[PBEsol on HSE06 geometries] rutile titanium(IV) oxide in P4₂/mnm, Ga dopant on a Ti site neighboring a vacant O site, charge 0, spin 1/2, about C1 symmetry, nucleus: Ti with 6 O at 2.00 to 2.02 Å, with the most spin (remark: hardly checked against measurements for such a metal; the defect's images may have set the spin's place; the orbital term is left out, and may be large): axial component of the ⁴⁷Ti hyperfine tensor, (A∥ − a_iso)/2 = 6.43 MHz